According to hybrid DFT (HSE06), a native O interstitial (O_i) in wurtzite ZnO (overall spin moment 1 μB when the defect charge is +1, 0 μB when it is 0) has a mass-weighted lattice relaxation ΔQ between the +1 and 0 charge states of 2.92 amu^½ Å and a largest atom displacement on changing charge state, +1/0 of 0.21 Å.
According to RPBE on r²SCAN geometries, Zn migration by the vacancy mechanism in TiTaN2 in I41/amd (an ordered alloy, on N's site, paired with a vacancy of N) (remark: not checked against measurements) has a vacancy–solute binding energy, positive for attraction of 0.51 eV.
At the r²SCAN+rVV10 level, an MFM capacitor at V = 0 (film: Pca21 Hf0.5Zr0.5O2 (001), both electrodes: Ni (111)) (8-cation-plane slab with ordered cations, fcc Ni epitaxially strained to the slab, atomically abrupt contacts, no domain walls, zero of polarization at cubic fluorite) (remark: this method missed its lab check; includes any change in the interface's bonding) shows an electron barrier change ΔΦ_n upon polarization switching (away from the electrode minus toward it) of -0.70 eV and an effective electrode screening length (λ_eff) of -0.049 Å.
According to r²SCAN+rVV10, the Ru(10-10) surface carrying 2.2 adsorbed hydrogen atoms per nm², with no termination before adsorption (surface unit cell of 0.92 nm²) (remark: from a provisional projection; its electronic state is in doubt; r2SCAN+rVV10's magnetism here may be an artefact) has a pre-modification mean ICOHP of the Ru-Ru back bonds that survive, at surface Ru that becomes bonded to 1 added H of -1.64 eV and a mean ICOHP per intact Ru–Ru back bond in the modified surface, surface Ru carrying 1 added H of -1.55 eV.
At the hybrid DFT (HSE06) level, the interstitial H2 molecule in InGaZnO4 (amorphous) (remark: a learned potential made the glass; not checked against measurements) shows a std. dev. among sites neighboring voids of the lowest single-hop E_a for H2 migration (charge 0) of 0.33 eV.
At the DFT (PBEsol) level, monolayer CuBiP2S6 in the CuInP2S6 structure (P↑, relaxed from a polar initial configuration) (remark: not checked against measurements) shows a lattice constant a of 6.203 Å, an out-of-plane distance Δz between the two surface atomic planes of 3.43 Å, a 2D polarization P_z (+z upward, normal to the layers) of 2.42 pC/m and an electrostatic potential difference (top vacuum minus bottom vacuum) of 0.273 V.
At the rev-vdW-DF2 level, gaseous Mn(C5H5)(C3F4)(CO)2 (C3F4 has SMILES FC(F)=C=C(F)F) (from the P-1 structure with 2 formula units per primitive unit cell) shows a permanent electric dipole moment (μ) of 5.29 D, a lowest vibrational frequency in the harmonic approximation of 17 cm^-1 and a mean bond length ⟨d(Mn–C)⟩ of 2.040 Å.
At the r²SCAN+rVV10 level, acetic acid adsorbed on bare tetragonal SrTiO3(001), TiO2-ended (non-dissociative adsorption, θ = 0.83 nm⁻²) (remark: the real surface's reconstruction is left out; at best metastable, as a reacted form is lower in r2SCAN+rVV10) shows a shortest bond from adsorbate O to surface Ti of 1.92 Å, a shortest bond from adsorbate C to surface O of 1.42 Å, a largest change in C-O bond length on adsorption of 0.148 Å, a largest adsorption-induced change in C-C bond length of 0.018 Å and a largest change in C-H bond length on adsorption of -0.003 Å.
At the hybrid DFT (HSE06) level, Mn in an interstitial position (Mn_i) in c-BP (remark: a lower state may be missing; less sure for a partly filled d or f shell; a charge may not be stable; this method missed its lab check) shows a (2+/+) charge transition level above the VBM of 0.23 eV and a (2+/+) charge transition level below the CBM of 1.73 eV.
According to hybrid DFT (HSE06), a complex of the C vacancy and substitutional vanadium on the Si site in 4H-SiC in No. 186 (on the hexagonal C and hexagonal Si sites, net moment 2 μB at charge +1 and 1 μB at charge 0) (remark: the spin is unsure; such values missed their lab check) has a free-to-bound emission linewidth at 0 K (hole capture in charge state 0) of 0.39 eV.
At the DD-PBE0 level, one N atom replacing one O atom in amorphous Ga-Zn oxide (Ga:Zn atomic ratio 1:5) (avg. over sites) (remark: a learned potential made the glass; not checked against measurements, and a related check on crystals missed) shows an O vacancy filling energy relative to ½N2 (q = +2 empty, q = -1 filled, E_F at the CBM, negative if exothermic) of -2.02 eV.
At the DFT (PBEsol) level, a single rhodium atom supported on bare m-HfO2(-111) (remark: the same calculation in r2SCAN+rVV10 missed its lab check on barriers; the adatom is metastable, as it's lower once it enters or rearranges the surface; it may sink or react before it hops) shows a lowest hopping diffusion barrier of 0.830 eV and an E_a for hopping along the second-fastest diffusion direction of 1.113 eV.
According to hybrid DFT (HSE06), a H–Zn defect pair (H_i–Zn_In) in bixbyite In2O3 (lowest-energy configuration for each charge state) (remark: not checked against measurements) has a defect relaxation volume in charge state +1 at E_F = E_VBM of 0.7 Å³ and a charge-state +1 relaxation volume, Fermi level pinned to the conduction band edge of 6.6 Å³.
At the rev-vdW-DF2 level, NH2 adsorbed on Rh(211) precovered with 1.7 acac per nm² (1.78 nm² cell, acac: acetylacetonate) (remark: this method missed its lab check on clean surfaces; the clean surface's cell may differ in width) shows a change in adsorption energy relative to the clean surface (positive = weaker binding) of 0.07 eV.
At the DFT (r2SCAN) level, an In atom (bonded to 5 O; 3.95 Å from the defect) at an O vacancy (charge +2; the missing O was bonded to 4 In; nearest metals In at 2.2 Å, In at 2.4 Å, In at 2.5 Å, In at 2.8 Å and Zn at 3.3 Å) in amorphous In-Ga-Zn-O (In:Ga:Zn = 3:1:1) (remark: such values missed their lab check, which had only other elements; a learned potential made the glass; includes a lasting rearrangement of the glass) shows a QCC C_Q for In-115 of -335 MHz and an electric-field-gradient (EFG) asymmetry η of 0.62.
According to ωB97M-V/C-PCM//B3LYP-D4, H3PO4-induced splitting of Sc(OH)2(H2O)-OSc(OH)2(H2O) (Sc2O3 model cluster) at its Sc–O bond under aqueous conditions (3 additional explicit H₂O, etchant at 1 mol L⁻¹, path starting with binding of the new group at the metal center) (remark: this method missed its lab check; the metal has fewer neighbors than in many solids, so may react far more easily than its film; the metal may hold too few waters; ωB97M-V's barriers on metals are below measured ones; forms with a further bridge, which can be much lower, were left out) has a Gibbs free energy barrier at 25 °C (largest rise from the reactants or any preceding minimum, including off-path minima) of 43.2 kJ mol⁻¹ and a log10 of the Eyring rate constant per bond (s⁻¹) at 25 °C and 1 M etchant of 5.2.
At the PBEsol ΔSCF on r²SCAN+rVV10 geometries level, a C atom (bonded to 2 H, C and Si) of intact adsorbed Si(nPr)(OMe)3 on hydroxyl-covered monoclinic ZrO2(-111) with a bridging OH density of 4.5 × 10¹⁴ cm⁻² (adsorbed at an areal density of 0.75/nm²) (remark: not checked against measurements; a bond of the surface opens) shows a core-level C 1s binding-energy shift (relative to C bonded to 2 H, C and Si in gaseous Si(nPr)(OMe)3) of -0.63 eV.
At the r²SCAN+rVV10 level, the reaction W-O + HCl → W-Cl + H-O of one molecule with one W-O bond in vitreous WO3 (a single 1.76 Å bond, picked for its low product energy, between the attacked W (bound to 5 O) and the leaving O (bound to 2 W, bond angle 126°)) (remark: this method missed its lab check on reaction energies; a learned potential made the glass; its cells are open ones, with large voids; the search is unsure in glasses with a metal; the molecule splits at another bond first) shows a reaction energy ΔE referenced to the isolated molecule and the bare glass, negative if favorable of -1.27 eV.
According to ωB97M-V/C-PCM//B3LYP-D4, the splitting of the silicon model compound Si(OH)3-SiH(SiH3)2 at the Si-Si bond by the HF2⁻ anion in water (3 extra explicit H2O, [etchant] = 1 M, associative pathway) (remark: this method missed its lab check) has an effective activation Gibbs energy at 25 °C (maximum rise above the lowest preceding minimum, reactants included) of 48.7 kJ mol⁻¹ and a log10 of the Eyring rate constant per bond (s⁻¹) at 25 °C and 1 M etchant of 4.3.
At the PBEsol on HSE06 geometries level, a H–N defect pair (H_i–N_O) in hexagonal La2O3 (charge -1, spin 1/2, on the O site with 6 La at a mean 2.73 Å, about C3v symmetry, nucleus: La with 7 O at 2.36 to 2.82 Å, 4.23 Å from the atom with the most spin, mean of 3 alike) (remark: hardly checked against measurements for such a metal; this charge is never the stable one; the orbital term is left out, and may be large; the isotropic part lacks core polarization) shows an isotropic hyperfine constant a_iso of ¹³⁹La of -2.33 MHz and an axial component T of the ¹³⁹La A-tensor (A∥ = a_iso + 2T) of 2.46 MHz.
According to DFT-LDA, planar-constrained hexagonal h-AlN with 25% of the cations replaced by Mg and 12.5% by V (relaxed lattice parameters and positions (zero stress), one Al30Mg12V6N48 SQS, no configurational averaging) (remark: not checked against measurements) has a unit-cell edge length a of 3.342 Å and a unit-cell parameter c of 4.137 Å.
According to harmonic transition-state theory on r²SCAN+rVV10//rev-vdW-DF2, the reaction IrCp(CO)* → Ir(Cp)* + CO* on Ir(100) (remark: the same calculation in rev-vdW-DF2 missed its lab check on barriers; an adsorbate's ring lies on the surface, and has nearly left its metal; an earlier saddle may be higher) has a log10 k_fwd (s⁻¹) at 200 °C of 8.6, a log10 k_fwd (s⁻¹) at 300 °C of 9.2 and a log10 k_fwd (s⁻¹) at 400 °C of 9.6.
At the hybrid DFT (HSE06) level, Li on Al's site next to Sc on Al's site in wurtzite AlN in P63mc (charge -1, spin 1/2, about Cs symmetry, nucleus: N with 4 Al at 1.89 to 1.91 Å, 2.89 Å from the atom with the most spin, mean of 2 alike) shows a principal component of A(¹⁴N) with the smallest absolute value of 1.31 MHz, a nitrogen-14 hyperfine interaction tensor eigenvalue with the middle absolute value of 1.36 MHz, a largest-magnitude principal component of the nitrogen-14 hyperfine interaction of 8.38 MHz and a core-polarization contribution to the ¹⁴N isotropic hyperfine coupling constant of -2.18 MHz.
According to r²SCAN+rVV10 on rescaled r²SCAN geometries, interstitial F in VC in Fm-3m (F takes a site of C and pushes that atom out, under 1 bar of F2, if no compound forms) (remark: not checked against measurements; run without spin, though r2SCAN would give the crystal moments) has a common logarithm of the equilibrium F-to-host atom ratio in solid solution at 100 °C of -2.6, a common logarithm of the equilibrium F-to-host atom ratio in solid solution at 400 °C of -3.0 and a common logarithm of the equilibrium F-to-host atom ratio in solid solution at 800 °C of -3.1.
According to r²SCAN-D4/SMD//B3LYP-D4 with 12 explicit outer waters, the one-electron reduction of aqueous [Ni(NH3)3(H2O)3]³⁺ to [Ni(NH3)3(H2O)3]²⁺ (remark: the method's mean absolute error on like measurements is 0.30 V) has a standard half-cell reduction potential versus SHE of 1.51 V.
According to PBEsol on r²SCAN geometries, Ca on Mo's site in Mo3Al in Pm-3n (rich limits set by the pure elements or spontaneous vacancies, ignoring other compounds) (remark: not checked against measurements) has a solution energy of Ca under Mo-rich conditions, relative to bulk Ca of 3.23 eV and a solution energy of Ca under Al-rich conditions, relative to bulk Ca of 2.91 eV.
According to B3LYP-D4/C-PCM, the first intermediate in the dissolution of SiCN in water, hydrolysing the Si-N bond of the cluster model SiF3-N(CH3)SiH3 (3 further explicit waters, in pure water, associative path; at this point: adduct) has a Si(central)–N(leaving) bond length of 1.720 Å, an internuclear separation R(Si–O) of the new bond of 1.737 Å and an angle of the new bond relative to the bond to the leaving group of 124 deg.
According to RPBE, Ag3Sn in Pmmn (D0a structure, axes b < c < a, in shear on (001) along [010], other stresses relaxed) has a true (Cauchy) shear stress when sheared by 1.4% of 0.34 GPa, a true (Cauchy) shear stress when sheared by 3.5% of 0.81 GPa, a true (Cauchy) shear stress when sheared by 7% of 1.46 GPa, a true (Cauchy) shear stress when sheared by 8.8% of 1.70 GPa, a true (Cauchy) shear stress when sheared by 10.5% of 1.85 GPa and a true (Cauchy) shear stress when sheared by 11.5% of 1.86 GPa.
According to CCSD(T)//ωB97X-D3(BJ), the gas-phase dissociative ionization e⁻ + As(SMe)3 → As(SMe)2⁺ + SMe + 2 e⁻ (remark: not checked against measurements) has a minimum energy thermochemically required for the reaction at 0 K of 9.26 eV.
At the r²SCAN with a full core hole level, the O atom (of those within 4 Å) whose 1s level changes most at an O vacancy (charge +2) in amorphous In-Ga-Zn-O (In:Ga:Zn = 4:1:1) (remark: such values missed their lab check; a learned potential made the glass; some sites include a lasting rearrangement of the glass) shows a 1σ(E_centroid) for O K-edge XAS over 31 sites of 0.27 eV, a centre of gravity of the oxygen K-edge absorption spectrum in the range 528–548 eV (broadened by 1 eV, calibrated to the experimental ZnO peak), mean for the 5 sites with 2 In and 1 Ga nearest neighbours of 538.37 eV, a center of gravity of the O K-edge absorption from 528 to 548 eV (mean of the 4 sites coordinated to 2 In, 1 Ga and 1 Zn, with 1 eV broadening, energy scale calibrated to the measured ZnO peak) of 538.38 eV, an O K-edge XAS centroid (528–548 eV, 1 eV broadening, calibrated to the measured ZnO peak, averaged over the 5 O sites bonded to 3 In) of 538.17 eV, an O K-edge XAS centroid (528–548 eV, 1 eV broadening, calibrated to the measured ZnO peak, averaged over the 6 O sites bonded to 4 In) of 538.08 eV and a center of gravity of the O K-edge absorption from 528 to 548 eV (mean of the 4 sites coordinated to 1 In, 1 Ga and 1 Zn, with 1 eV broadening, energy scale calibrated to the measured ZnO peak) of 538.63 eV.
At the transition-state theory with Eckart tunneling on ωB97M-V//ωB97X-D3(BJ) level, the reaction of Al(C2H5)(NH2)2 with NH3 to form Al(NH2)3 and C2H6 in the gas phase (remark: this method missed its lab check on rates) shows a log10(k_∞/k_coll) at 100 °C of -10.1, a log10(k_∞/k_coll) at 200 °C of -9.0, a log10(k_∞/k_coll) at 300 °C of -8.1 and a log10(k_∞/k_coll) at 400 °C of -7.5.
At the TASK level, N_O near the Al2SiO5/GaN(0001) interface (in a-Al2SiO5, 0.8 Å from interface 1 with the Ga face (0001) of GaN, bonded to 2 Al and 1 Ga) (remark: one site in one model; not converged with the cell's size; the same calculation in HSE06 missed its lab check) shows a thermodynamic charge transition level ε(+2/0) referenced to the GaN valence band maximum of 0.61 eV.